Simulation summary

## TeBr [P$\bar{1}$]
r²SCAN+D3(BJ) results
hole effective mass (harmonic mean over directions): 1.613 m₀